First-principles data

compound  system  experiment  theory  G0W0-corrected r2SCAN minimum direct band gap [eV]  ΔE_g (direct minus fundamental, G0W0 from r²SCAN) [eV]
wurtzite AlP  start: r²SCAN  AlP (F-43m): smallest direct gap 3.6 eV (298 K)  G0W0@r²SCAN  3.60  0.56
Ruddlesden-Popper Ba2ZrO4  start: r²SCAN  -  G0W0@r²SCAN  5.38  0.18